* Rh(CH3C(O)CHC(CH2)O)(CO)2 adsorbate on the Rh(100) slab: r²SCAN+rVV10//rev-vdW-DF2 (remark: the same calculation in rev-vdW-DF2 missed its lab check) ΔE_form (ref. Rh(s), CH4(g), H2O(g), H2(g)) 6.48 eV
* amorphous GeSe2, one HCl molecule, at one cell's bottleneck, centred 1.69 Å from the nearest atom of the undisturbed glass, closest contact H to Se 2.20 Å: PBE0-D3(BJ) on r²SCAN+rVV10 geometries (remark: not checked against measurements; a learned potential made the glass; the gas only turns or shifts at the saddle; the barrier is only a lower bound for its path; a lower path may be missing; the top is approximate, as no saddle converged) overall permeation barrier along the optimal minimum-energy path (MEP) through the glass, referenced to the isolated gas species 0.65 eV